| formula | symmetry | theory | result |
|---|---|---|---|
| trigonal Ce2PH2I | P-3m1, #164 | r²SCAN | m*_DOS (electrons) 1.7 m0; effective density of states in the conduction band at room temperature 5.8e+19 per cm³; energy separation to the next conduction band of the same spin 0.18 eV; hole density-of-states effective mass 36 m0; effective density of states at the valence band edge at room temperature 5.3e+21 per cm³; ΔE to next VB (same spin) 0.00 eV |
| trigonal Na2SeF6 | P-31m, #162 | r²SCAN | m*_DOS (electrons) 1.7 m0; effective density of states in the conduction band at room temperature 5.6e+19 per cm³; energy of the next conduction band above the lowest one 0.54 eV; hole effective mass m_p* 4.2 m0; hole density-of-states effective mass 5.7 m0; effective density of states at the valence band edge at room temperature 3.4e+20 per cm³ |
| trigonal BaZrAs2O8 | P-3, #147 | r²SCAN | m*_DOS (electrons) 4.0 m0; effective density of states in the conduction band at room temperature 2e+20 per cm³; energy of the next conduction band above the lowest one 0.41 eV; hole effective mass m_p* 4.9 m0; hole density-of-states effective mass 7.6 m0; effective density of states at the valence band edge at room temperature 5.3e+20 per cm³ |
| monoclinic VCs2Br4F2 | C2/m, #12 | r²SCAN+U+rVV10 | m*_DOS (electrons) 12 m0; effective density of states in the conduction band at room temperature 1.1e+21 per cm³; energy separation to the next conduction band of the same spin 0.00 eV; hole effective mass m_p* 2.3 m0; hole density-of-states effective mass 4.8 m0; effective density of states at the valence band edge at room temperature 2.6e+20 per cm³ |
| monoclinic AgAcRaS3 | C2/m, #12 | r²SCAN+rVV10 | m*_DOS (electrons) 0.27 m0; effective density of states in the conduction band at room temperature 3.6e+18 per cm³; energy of the next conduction band above the lowest one 0.48 eV; hole effective mass m_p* 1.1 m0; hole density-of-states effective mass 2.0 m0; effective density of states at the valence band edge at room temperature 7.2e+19 per cm³ |
| orthorhombic C3H10N2O5 | Pna2_1, #33 | r²SCAN+rVV10 | m*_DOS (electrons) 4.6 m0; effective density of states in the conduction band at room temperature 2.5e+20 per cm³; energy of the next conduction band above the lowest one 0.00 eV; hole effective mass m_p* 18 m0; hole density-of-states effective mass 17 m0; effective density of states at the valence band edge at room temperature 1.8e+21 per cm³ |
| monoclinic URb2O2Se2 | C2/m, #12 | r²SCAN+rVV10 | m*_DOS (electrons) 25 m0; effective density of states in the conduction band at room temperature 3.1e+21 per cm³; energy of the next conduction band above the lowest one 0.00 eV; hole effective mass m_p* 4.1 m0; hole density-of-states effective mass 7.6 m0; effective density of states at the valence band edge at room temperature 5.2e+20 per cm³ |
| hexagonal CsIF2 | P6_3/mmc, #194 | r²SCAN | m*_DOS (electrons) 0.98 m0; effective density of states in the conduction band at room temperature 2.5e+19 per cm³; energy of the next conduction band above the lowest one 0.54 eV; hole effective mass m_p* 4.5 m0; hole density-of-states effective mass 7.6 m0; effective density of states at the valence band edge at room temperature 5.3e+20 per cm³ |